Calculated properties

crystal  case  method  length of the new Si-Si bond in the product [Å]
Si(110), with one H on each top Si atom  reaction Si-H* + Si2H6 → Si-SiH3* + SiH4, 1.25 nm² cell  r2SCAN+rVV10  2.35